Computed values

Q: What does r2SCAN give for La1 Se2 Tl1 (space group R$\bar{3}$m)?
A: The density is 6.43 g/cm³, the energy above competing phases is -30 meV/atom and the cohesive energy is 4.44 eV/atom.

Q: What does r²SCAN+U give for F6 Fe1 Li1 Mn1 (space group P321)?
A: The density is 3.72 g/cm³ and the energy above competing phases is 12 meV/atom.

Q: What does r²SCAN+U give for Al1 Mn1 O5 Si1 (space group Pnnm)?
A: The density is 3.43 g/cm³ and the energy above competing phases is -10 meV/atom.

Task: estimate the r2SCAN result for Ba2V3O9 (space group P21).
Answer: density 4.54 g/cm³, energy above competing phases 3 meV/atom and cohesive energy 6.08 eV/atom